Within PBE, MoMnSr2O6 (Fm-3m) (at 4.5 GPa) (remark: doubtful) is found to have a net spin moment of 0.12 μ_B/atom.
Within HSE06@PBE, Be3CdO4 (Pm) (on the lattice of Be3ZnO4) is found to have a calculated min. direct gap of 4.272 eV.
Within LDA, TaVCSi (R3m) (+2% uniaxial strain along [0001]) is found to have a density of states N(E) averaged over approximately EF ± 0.2 eV of 0.886 states/eV per atom, a mean magnitude of the group velocity on the Fermi surface of 3.450 10⁵ m/s, a strain energy of 2.631 meV/atom and a uniaxial stress (tension positive) of 3.682 GPa.
AgNb (P4/nmm) (-0.5% biaxial strain in the (001) plane) was studied in MS2, where its density of states N(E) averaged over approximately EF ± 0.2 eV equals 0.777 states/eV per atom and its mean magnitude of the group velocity on the Fermi surface equals 4.101 10⁵ m/s.